DFT results

* tetragonal calcium silver gallium germanide Ca2AgGa3Ge4 (No. 115), substitutional copper on the silver site (CuAg), 25% Cu-doped: mBEEF N(E) within ~0.4 eV of EF 0.283 states/eV per atom
* 1T-hafnium disulphide (No. 164): optB88-vdW theoretical largest eigenvalue gap in the neighborhood of the Fermi level 0.999 eV, theoretical energy separation between the highest filled and lowest empty states 0.999 eV [lab value: band gap 1.9 eV]
* rhombohedral molybdenum bismuth fluoride MoBiF6 (No. 148), substitutional antimony on the bismuth site (SbBi), 1 in every 4 substituted: mBEEF (remark: doubtful: it includes the strain energy of another functional's geometry) substitutional energy 0.65 eV
* monoclinic ZnAuAg3 intermetallic (No. 8): r2SCAN+SOC N(E) within ~0.4 eV of EF 0.266 states/eV per atom
* rhombohedral tin zirconium chloride SnZrCl6 (No. 148), neutral tin vacancy (VSn), simulation box of 32 atoms: HSE06 (remark: doubtful) theoretical largest eigenvalue gap in the neighborhood of the Fermi level 1.411 eV
* trigonal strontium yttrium sulfide Sr2YS3 (No. 164), (11-20) surface plane, 8.1 Å thick: HSE06 work function φ 1.99 eV
* orthorhombic Al2SiO5 (No. 63): MACE-MPA-0 (machine-learned potential) formation energy from the elements -3.00 eV/atom [lab value: Al2SiO5 (sillimanite, Pnma): formation enthalpy -2585.8 kJ/mol, or -3.35 eV/atom (298.15 K)]
* Cu3N (Pm-3m), S substituting for N, 1 in 8: r2SCAN cell parameter a 3.794 Å, average distance from the dopant site to its 6 nearest neighbors 2.370 Å, atomic volume change ΔΩ/Ω0 0.346 %
* tetragonal Mg2Cd2S3Se (No. 123): PBEsol compression modulus 79 GPa
* tetragonal CaRhSiN (No. 129), neutral nitrogen on the silicon site (NSi), relative to the pure elements, supercell of 32 atoms: r2SCAN formation energy E_f 3.64 eV
* rhombohedral Nb3Mo4 intermetallic (No. 148), substitutional tungsten on the niobium site (WNb), 1 in every 12 substituted: r2SCAN substitutional energy 0.11 eV
* CdSnO3 (Pnma), (100) surface, 11.2 Å film: HSE06 ionization potential (IP) 7.26 eV
* ScInMnSe3 (Cmcm), (110) surface, 11.1 Å film: r2SCAN (remark: not the ground state; doubtful: it includes the strain energy of another functional's geometry) surface energy γ 0.43 J m-2
* hexagonal yttrium indium tin carbide Y4InSnC2 (No. 187), substitutional lead on the indium site (PbIn), 1 in every 4 substituted: rev-vdW-DF2 N(E) within ~0.4 eV of EF 0.513 states/eV per atom
* RbCuO2 (Cmcm), (100) surface, 12.1 Å film: r2SCAN ionization potential (IP) 3.71 eV
* cubic uranium rhenium oxide URe3O12 (No. 229): GAM theoretical Eg 0.00 eV
* tetragonal cadmium diarsenide (CdAs2) (No. 98), substitutional antimony on the arsenic site (SbAs), 1 in every 16 substituted: r2SCAN substitutional energy 0.22 eV
* UBC (Cmcm), neutral H interstitial, 24-atom cell, from the pure elements: BEEF-vdW (remark: doubtful: it includes the strain energy of another functional's geometry) formation energy E_f 0.39 eV
* orthorhombic potassium sodium oxide K5Na3O4 (No. 44): HSE06 mean nearest-neighbour (NN) distance of sodium for a coordination number of 3 2.356 Å
* tetragonal RuPt3 intermetallic (No. 123), (110) surface plane, 5.8 Å thick: PBEsol work function φ 5.56 eV
* monoclinic magnesium vanadium iodide MgVI4 (No. 10), two-dimensional structure, 1 layer thick: rVV10 cleavage energy 0.28 J m-2
* MgSO4 (I41/amd), (110) surface, 9.3 Å film: HISS (remark: doubtful: it includes the strain energy of another functional's geometry) surface energy γ 0.45 J m-2
* cubic YScInAl intermetallic (No. 216), (110) surface plane, 10.0 Å thick: r2SCAN+SOC surface energy γ 1.05 J m-2
* monoclinic zirconium vanadium telluride Zr2VTe6 (No. 12), two-dimensional structure, 2-layer slab: r2SCAN+rVV10 net magnetic moment μ 0.18 μ_B/atom